First-principles data

Within r2SCAN+rVV10, the etch step (*Ge)(*GeF)GeF2 + H2O(g) → (*Ge)GeF2(OH) + *GeHF (H2O breaking the Ge-Ge chain bond; once the site has reacted with 1 F2) on F-terminated Ge(110) (one F per surface Ge atom) (periodic slab with a lateral area of 1.36 nm²) is found to have a barrier ZPE correction (referenced to the adsorbed initial state) of -0.15 eV, a ΔE_ZPE of the transition state vs. separated reactants of -0.04 eV, a change in zero-point energy upon adsorption, before reaction of 0.12 eV and a zero-point vibrational energy (ZPVE) contribution to the reaction energy from isolated reactants to product of 0.03 eV.
A C atom (bonded to 3 H and C; 1.8 Å above the adsorbate-free surface's top heavy atom) of intact adsorbed Hf(MeCp)2Me(OMe) on dried amorphous SiO₂ surface with strained, exposed Si and a free OH density of 1.4 nm⁻² (surface coverage 0.69 nm⁻²) was studied in r2SCAN ΔSCF on r2SCAN+rVV10 geometries (remark: not checked against measurements; one small patch, and a learned potential made the glass; the surface is metastable, as it has a lower form), where its core-level C 1s binding-energy shift (relative to C bonded to 3 H and C in gaseous Hf(MeCp)2Me(OMe), 1.50 Å from its heavy neighbour) equals -0.08 eV, its initial-state part of the C 1s shift (relative to C bonded to 3 H and C in gaseous Hf(MeCp)2Me(OMe), 1.50 Å from its heavy neighbour) equals 0.59 eV and its final-state (screening) part of the C 1s shift (relative to C bonded to 3 H and C in gaseous Hf(MeCp)2Me(OMe), 1.50 Å from its heavy neighbour) equals -0.67 eV.
A C atom (in C6H17HfN2O; bonded to 3 H and C; one of 2 alike) of the adsorbed product of the step O-Hf(NEtMe)3* + H2O → O-Hf(NEtMe)2(OH)* + HNEtMe (earlier: Hf(NEtMe)4 binds at O-H and loses NEtMe as HNEtMe) on hydroxylated monoclinic ZrO₂(1̄11) surface (4.5 bridging OH/nm²) (surface coverage 0.75 nm⁻²) was studied in HSE06 ΔSCF on r2SCAN+rVV10 geometries (remark: its lab check passed, but had no case like this; the product may have lower forms), where its C 1s core ionization energy (relative to the vacuum level of the surface with no adsorbate, calibrated using one experimental peak) equals 289.30 eV.
Tin-site tantalum neighboring tin-site aluminum (Ta(Sn)–Al(Sn)) in rutile tin(IV) oxide (charge +1, spin 1/2, about Cs symmetry, nucleus: Sn with 6 O at 2.03 to 2.25 Å, 2.25 Å from the atom with the most spin) was studied in DD-PBE0 on HSE06 geometries (remark: the isotropic part lacks core polarization), where its a_iso(¹¹⁹Sn) equals 81.1 MHz and its anisotropic ¹¹⁹Sn hyperfine coupling constant b (A∥ = a + 2b) equals 5.54 MHz.
Within r2SCAN with half a core hole, an O atom (neighbours Zn at 1.91 Å (which has 4 O), Zn at 1.99 Å (5 O), In at 2.16 Å (6 O), In at 2.28 Å (5 O)) in amorphous In-Zn oxide (In:Zn = 1:5) (defect-free, quenched sample 5, 1 eV broadening, energy scale calibrated to ZnO's measured peak) (remark: not checked against measurements; a learned potential made the glass) is found to have an O K-edge XANES peak height (absolute cross section, peak 1 of 3) of 1.00 Mb, a maximum cross-section σ_max of O K-edge absorption peak 2 of 3 of 0.84 Mb and a photoabsorption cross-section σ at the 3rd of 3 O K-edge peaks of 0.61 Mb.
Within ωB97M-V/SMD//B3LYP-D4, the fourth intermediate in the aqueous cleavage of the Ge-O bond of Ge(OH)3-OSiH3 (a cluster model of SiGe's oxide) by oxalic acid (3 further explicit waters, etchant at 1 mol/L, associative path; at this point: adduct) is found to have a WBI(Ge–O_leaving) of 0.66, an intrinsic atomic orbital partial charge on the central germanium atom of 1.71 e and an IAO partial charge of the leaving oxygen atom of -0.99 e.
Within RPBE//r2SCAN+rVV10, the ligand transfer F* + Ga(NMe2)3 → NMe2* + GaF(NMe2)2, which hands NMe2 to a top Al atom (originally bonded to 5 F) on α-AlF₃(011̄2) at its fivefold-coordinated site (lateral cell area of 1.92 nm²) (remark: not checked against measurements; other bonds change too) is found to have an energy of reaction between the separated reactants and the separated products of 1.02 eV and an E_des of the gaseous product of 0.15 eV.
Within r2SCAN+rVV10, S-site Sc in free-standing 2H-MoS₂ single layer (remark: such values missed their lab check) is found to have a transition level ε(1+/0) measured from the VBM of 0.31 eV, a donor ionization energy (1+/0) of 1.46 eV, a Fermi-level position of the +1/0 charge-state transition, with the vacuum level as zero of -5.85 eV, an acceptor ionization energy (0/1-) of 1.45 eV, a transition level ε(0/1-) measured down from the CBM of 0.32 eV and a Fermi-level position of the 0/-1 charge-state transition, with the vacuum level as zero of -4.71 eV.
The etch step *TaBr + *Br → TaBr2(g) (the Ta is an adatom, and takes Br from the terrace) on Ta(110) with 0.8 Br per nm² on its terrace (1.23 nm² cell) was studied in rev-vdW-DF2//r2SCAN+rVV10 (remark: not checked against measurements; its electronic state is in doubt; the open-shell product is less sure), where its ΔE to the separated products equals 6.23 eV.
Within RPBE, the Ir(111)/Si-terminated 3C-SiC(111) coincidence interface containing Ti (1 solute per 0.77 nm², 4:3 surface unit cell match, twist angle 30°, SiC strain 1.9% and 1.9%) (remark: not checked against measurements; an idealized interface, with no sites tried inside the SiC) is found to have a segregation energy at the most stable site, relative to a substitutional site in bulk Ir (negative = favorable segregation) of -0.18 eV.
Within rev-vdW-DF2, CH₃CH₂I* → C₂H₅* + I* on Ir(111) at a MeCp precoverage of 1.9 nm⁻² (simulation cell of 1.61 nm² in the surface plane) (remark: this method missed its lab check on clean surfaces' barriers; the clean surface's cell may differ in width; further bonds break past the saddle) is found to have a change in transition-state energy from the clean surface, with both energies relative to the gas of 0.41 eV.
Within r2SCAN+rVV10, acetic acid adsorbed on bare tetragonal W2N(001), of the β-Mo2N type (associative (non-dissociative) adsorption at 0.68 nm⁻²) (remark: the surface is metastable, as it has a lower form; at best metastable, as a reacted form is lower in r2SCAN+rVV10) is found to have a q_ads (Bader, net) of -1.06 e and an adsorbate-induced work function change of -0.11 eV.